{"formula": "α-cristobalite SiO2(101) surface with 4.9 single silanol groups per nm²", "case": "band of the O-H stretch of OH bonded to Hf and Si (one mode per cell) at the reacting site before the step O-Hf(OMe)3* + H2S → O-Hf(OMe)2(SH)* + MeOH (earlier: Hf(OMe)4 monomer binds at O-H and loses OMe as MeOH), 1.6 nm² cell", "xc": "r2SCAN+rVV10", "mean length of the stretching bonds [Å]": 0.969, "Cartesian force constant between the bond's two atoms (along the bond) [eV/Å²]": 46.0}
{"formula": "titanium monosilicide (TiSi)", "sg": "Pnma, No. 62", "case": "Br interstitial (Br(i)), most stable site, Br taken from Br2 gas", "xc": "RPBE on rescaled r2SCAN geometries", "remark": "not checked against measurements; the lowest interstitial has a host atom off its site, which may take a high barrier to reach; in the undisturbed crystal it would dissolve less, bind to vacancies more strongly and perhaps move faster; the small cell strains the interstitial, raising its energy", "solution energy (without zero-point energy) [eV]": 6.47, "solution energy (with zero-point energy from r2SCAN) [eV]": 6.50}